DFT results

SrGeN2 (space group Pbca) was studied in r²SCAN shifted to the HSE06 gap, where its direct absorption edge (α = 1 μm⁻¹) equals 4.04 eV, its calculated absorption onset energy minus bandgap equals 0.16 eV, its direct absorption edge (α = 10 μm⁻¹) equals 4.87 eV, its direct absorption coefficient at 589 nm equals 0.00 per μm and its ideal solar cell efficiency for a 0.5 μm thick absorber with direct absorption only equals 0.0 %.

Within r²SCAN+rVV10 shifted to the HSE06 gap, bismuth thiophosphate (BiPS4) (space group P21/c, monoclinic) is found to have a refractive index nearly perpendicular to (100) at a wavelength of 589 nm of 2.71, a refractive index along the b axis at 589 nm of 2.93 and a refractive index at 7° from [001] at a wavelength of 589 nm of 3.04.

Ba2PtAg3 (space group Fmmm, orthorhombic) was studied in r²SCAN, where its per-atom electron population of the occupied Ba(5p) states equals 6.0, its barycentre of the filled part of the Ba 5p band referenced to the Fermi energy equals -13.81 eV, its per-atom electron population of the occupied Pt(5d) states equals 9.5, its barycentre of the filled part of the Pt 5d band referenced to the Fermi energy equals -2.13 eV, its per-atom electron population of the occupied Ag(4d) states equals 9.9 and its barycentre of the filled part of the Ag 4d band referenced to the Fermi energy equals -4.80 eV.

Within r²SCAN+rVV10 shifted to the HSE06 gap, Rb2Y2HfS6 (space group C2/m, monoclinic) is found to have a RI (long-wavelength limit) of 2.19, an electronic part of the relative permittivity (εel) of 4.80, a refractive index at 589 nm of 2.31, a double refraction at long wavelengths of 0.139, a double refraction for 589 nm light of 0.182 and a Vd of 13.